Calculated properties

crystal & symmetry & method & Bader volume averaged over Mn sites [Å³] & Bader volume averaged over H sites [Å³] & Bader volume averaged over C sites [Å³] & Bader volume averaged over O sites [Å³] & Bader volume averaged over S sites [Å³] \\
\hline
orthorhombic C2H6MnO6S & Fddd, #70 & r2SCAN+U+rVV10 & 10.2 & 4.4 & 7.2 & 14.9 & 3.4 \\